Simulation summary

Crystal, System, Method, Remark, Distance from the vacant site to Zr (the nearest Zr) [Å], Distance from the vacant site to Zr (the 2nd nearest Zr) [Å], Distance from the vacant site to Zr (the 3rd nearest Zr) [Å], Distance from the vacant site to O (the nearest O) [Å], Distance from the vacant site to O (the 2nd nearest O) [Å]
monoclinic zirconium(IV) oxide, "vacant O lattice site, 3-coordinated O site, charge-neutral", HSE06, a lower structure may have been missed; this charge state may not be the stable one, 2.00, 2.05, 2.16, 2.47, 2.52